Computed values

Within HSE06, of the electrons alone, at long wavelengths, SrLaZrTaO4N2 (space group P2_1) is found to have a n_max − n_min of 0.050 and a n of 2.336.